First-principles data

Within DFT (r2SCAN), Sn solute in TaSi2 (space group P6222) (element-rich limits at μi = μi(pure element) or where a vacancy formation energy reaches zero, other compounds neglected) (remark: this method missed its lab check) is found to have a Ta-rich equilibrium activation enthalpy of diffusion via V_Si, with its most stable site as the zero of energy of 1.92 eV and a Q (V_Si mechanism, equilibrium, Si-rich, from the most stable site) of 2.61 eV. Mg solute in RhSi (space group Pnma) (element-rich limits at μi = μi(pure element) or where a vacancy formation energy reaches zero, other compounds neglected) was studied in DFT (r2SCAN) (remark: this method missed its lab check), where its Rh-rich equilibrium activation enthalpy of diffusion via V_Si, with its most stable site as the zero of energy equals 2.14 eV and its Q (V_Si mechanism, equilibrium, Si-rich, from the most stable site) equals 4.89 eV.